First-principles data

LAK gives TiTaGe$_2$ in #123 (remark: doubtful: it includes the strain energy of another functional's geometry) an E$_{form}$ of -0.06 eV atom⁻¹. DFT-PBEsol predicts that Al$_3$PSb$_2$ in #119 has an E$_{form}$ of -0.22 eV atom⁻¹. vdW-DF gives ordered AlP$_{0.5}$As$_{0.5}$ in #166 an E$_{form}$ of -0.30 eV atom⁻¹. DFT-r2SCAN predicts that half-Heusler MgNiBi in F-43m (remark: doubtful: it includes the strain energy of another functional's geometry) has an E$_{form}$ of -0.21 eV atom⁻¹.